DFT results

| Compound | Case | Theory | Remark | C_Q(²H) [MHz] | Asymmetry parameter η of the electric field gradient tensor |
|---|---|---|---|---|---|
| InGaZnO4 (amorphous, low density, 4.75 g/cm³) | H atom (of a hydroxyl; nearest O at 0.962 and 3.14 Å; its O has Ga at 1.98 Å (which has 4 O), In at 2.32 Å (5 O)) at interstitial H (charge -1; as a hydroxyl; nearest metals Ga at 2.6 Å, In at 2.9 Å, In at 3.0 Å, Ga at 3.8 Å and Zn at 3.8 Å) | r2SCAN | such values missed their lab check, which had only other elements; a learned potential made the glass; metals trap two of the electrons, and in HSE06 such forms are almost never as stable as charge +1 | 0.319 | 0.02 |